DFT results

According to hybrid DFT (HSE06), monoclinic Ba2GeS4 (space group P2_1/m) has a calculated energy gap of 3.56 eV.

According to LDA+SOC, monoclinic Li2LaScTe4 (space group P2/m) has a calculated energy gap of 0.53 eV.

At the hybrid DFT (HSE06) level, rhombohedral Cs2RbMg3H9 (space group R-3m) (-1% [11-20] uniaxial strain) shows a calculated energy gap of 3.82 eV.

At the DD-RSH-CAM level, Ge2SiN4 (space group Fd-3m) (+3% biaxial strain in the (111) plane) shows a calculated energy gap of 3.08 eV.

According to PBEsol+SOC, VPd3 (space group Fmmm) has a calculated energy gap of 0.00 eV.

According to BEEF-vdW, orthorhombic NbInPb (space group Cmcm) (lattice parameters set to NbInSn values) has a calculated energy gap of 0.00 eV.

At the hybrid DFT (HSE06) level, orthorhombic Ga3AlBP5 (space group Imm2) shows a calculated energy gap of 1.45 eV.

At the TPSSh level, tetragonal ordered In0.5Al0.5Sb (space group P-4m2) shows a calculated energy gap of 1.16 eV.